With SOGGA11, we obtain for Tl incorporated on the Cd sublattice (site 2 of 4) in Cd4S3Te (Pm) (sublattice concentration 1/16) a net spin moment of the cell of 0.926 μB and a largest spin moment on one atom of 0.212 μB.
With HISS, we obtain for As substituting for P (9-fold site) in CrNiP (P-62m) (1 in 9) a net spin moment of the cell of 28.06 μB and a largest spin moment on one atom of 3.535 μB.